Q: What does r²SCAN+rVV10 give for Bi2CdS4 (Fd-3m)?
A: The rigidity modulus is 16 GPa and the E-modulus is 46 GPa.

Task: estimate the r²SCAN+rVV10 result for Zn2GaSbN4 (P-3m1).
Answer: rigidity modulus 85 GPa and E-modulus 222 GPa

Task: estimate the r²SCAN+U result for Cr8PaTiSn7As7O48 (C2).
Answer: rigidity modulus 113 GPa and E-modulus 290 GPa

Q: What does DFT-r2SCAN give for Sc3NbC3 (Pm-3m)?
A: The rigidity modulus is 134 GPa and the E-modulus is 323 GPa.